Computed values

With SevenNet-0 (machine-learned potential), we obtain for Si2WZr(010) surface [Pmc2_1] (slab thickness = 10.0 Å) a surface energy σ of 2.14 J m-2. With r²SCAN+D3(BJ)-ATM, we obtain for orthorhombic LaO3Sc(001) surface (slab thickness = 8.5 Å) a surface energy σ of 1.48 J m-2. Calculations on S3Se2Zn5(11-20) surface [R3m] (slab thickness = 7.6 Å) with optB86b-vdW+U (remark: doubtful: it includes the strain energy of another functional's geometry) yield a surface energy σ of 0.58 J m-2. With PW91, we obtain for Al3Pt2(10-10) surface [P-3m1] (slab thickness = 14.6 Å) (remark: doubtful: it includes the strain energy of another functional's geometry) a surface energy σ of 1.79 J m-2. With PBE, we obtain for the (001) surface of Ti2Ag [I4/mmm] (17.9 Å film) a surface energy σ of 2.75 J m-2. Calculations on SSn3Te2(10-10) surface [P-3m1] (slab thickness = 15.0 Å) with PBEsol yield a surface energy σ of 0.38 J m-2. In experiments on Ti (phase not stated), the mean surface energy is 1.69 J/m² (solid-vapor, at the melting point). With PBEsol, we obtain for Ti(0001) surface [P6/mmm] (slab thickness = 12.1 Å) a surface energy σ of 2.04 J m-2. Calculations on GaInSb2(11-20) surface [P3m1] (slab thickness = 6.8 Å) with PBE yield a surface energy σ of 0.34 J m-2.